Within LAK on r²SCAN geometries, a Ga atom (with a share of the trapped electrons; neighbours O at 1.90, 1.95 and 2.03 Å; nearest metal Zn at 2.57 Å; 1.79 Å from the defect) at an O vacancy holding one H (charge -1; as H on metal; the missing O was bonded to 2 Ga and 1 Zn; nearest metals Zn at 1.6 Å, Ga at 1.8 Å, Ga at 1.9 Å, Zn at 3.2 Å and In at 3.3 Å) in amorphous InGaZnO4 (a-InGaZnO4) (remark: such values missed their lab check; a learned potential made the glass; it may ionize in a larger cell; metals trap two of the electrons, and in HSE06 such forms are almost never as stable as charge +1) is found to have a quadrupole coupling C_Q of ⁷¹Ga of -29.2 MHz and a field-gradient asymmetry η of 0.49.